Mobile electrons in Pb2O3 [R-3] was studied in HSE06 with spin–orbit coupling, where its S (600 K, doping 1e+18 cm⁻³) equals -620 μV K⁻¹, its S (600 K, doping 1e+19 cm⁻³) equals -423 μV K⁻¹, its S (600 K, doping 1e+20 cm⁻³) equals -229 μV K⁻¹ and its S (600 K, doping 1e+21 cm⁻³) equals -74 μV K⁻¹. Holes in C3H9Li2NO7S [P-1] was studied in r2SCAN with spin–orbit coupling (remark: The holes are so heavy that they may hop rather than move in bands, which the calculation assumes), where its S (600 K, doping 1e+18 cm⁻³) equals 834 μV K⁻¹, its S (600 K, doping 1e+19 cm⁻³) equals 636 μV K⁻¹, its S (600 K, doping 1e+20 cm⁻³) equals 438 μV K⁻¹ and its S (600 K, doping 1e+21 cm⁻³) equals 240 μV K⁻¹. Mobile electrons in HgCdS2 [P3m1] was studied in r2SCAN with spin–orbit coupling (remark: The undoped crystal's own electrons and holes change the coefficient by 10 μV/K or more up to 10¹⁸ per cm³ at 900 K, and the second set's often at heavier doping and lower temperature too. Those values hang on the gap, and on giving electrons and holes the same relaxation time. r2SCAN usually makes a gap too narrow. HSE06 gives these bands a gap of 1.17 eV), where its S (600 K, doping 1e+18 cm⁻³) equals -276 μV K⁻¹ and its S (600 K, doping 1e+19 cm⁻³) equals -117 μV K⁻¹. Within r2SCAN with spin–orbit coupling, electrons in Ag2ZnSiTe4 [I-42m] (remark: The undoped crystal's own electrons and holes change the coefficient by 10 μV/K or more up to 10¹⁸ per cm³ at 600 K and up to 10¹⁹ at 900 K, and the second set's often at heavier doping and lower temperature too. Those values hang on the gap, and on giving electrons and holes the same relaxation time. r2SCAN usually makes a gap too narrow. HSE06 gives these bands a gap of 0.75 eV) is found to have a S (600 K, doping 1e+18 cm⁻³) of -345 μV K⁻¹, a S (600 K, doping 1e+19 cm⁻³) of -236 μV K⁻¹ and a S (600 K, doping 1e+20 cm⁻³) of -121 μV K⁻¹. Within HSE06 with spin–orbit coupling, mobile holes (h⁺) in Be2Ge2AsP3 [C2] is found to have a S (600 K, doping 1e+18 cm⁻³) of 568 μV K⁻¹, a S (600 K, doping 1e+19 cm⁻³) of 374 μV K⁻¹, a S (600 K, doping 1e+20 cm⁻³) of 199 μV K⁻¹ and a S (600 K, doping 1e+21 cm⁻³) of 73 μV K⁻¹. Mobile electrons in TlTbSe2 [R-3m] was studied in hybrid DFT (HSE06), where its S (600 K, doping 1e+18 cm⁻³) equals -711 μV K⁻¹, its S (600 K, doping 1e+19 cm⁻³) equals -512 μV K⁻¹, its S (600 K, doping 1e+20 cm⁻³) equals -316 μV K⁻¹ and its S (600 K, doping 1e+21 cm⁻³) equals -136 μV K⁻¹. Within r2SCAN with spin–orbit coupling, mobile electrons in ZnGa2Te4 [P-42m] (remark: The undoped crystal's own electrons and holes change the coefficient by 10 μV/K or more up to 10¹⁸ per cm³ at 900 K, and the second set's often at heavier doping and lower temperature too. Those values hang on the gap, and on giving electrons and holes the same relaxation time. r2SCAN usually makes a gap too narrow. HSE06 gives these bands a gap of 1.08 eV) is found to have a S (600 K, doping 1e+18 cm⁻³) of -510 μV K⁻¹, a S (600 K, doping 1e+19 cm⁻³) of -316 μV K⁻¹, a S (600 K, doping 1e+20 cm⁻³) of -148 μV K⁻¹ and a S (600 K, doping 1e+21 cm⁻³) of -48 μV K⁻¹. Holes in Lu2(CN2)3 [R-3c] was studied in r2SCAN with spin–orbit coupling, where its S (600 K, doping 1e+18 cm⁻³) equals 795 μV K⁻¹, its S (600 K, doping 1e+19 cm⁻³) equals 597 μV K⁻¹, its S (600 K, doping 1e+20 cm⁻³) equals 399 μV K⁻¹ and its S (600 K, doping 1e+21 cm⁻³) equals 203 μV K⁻¹.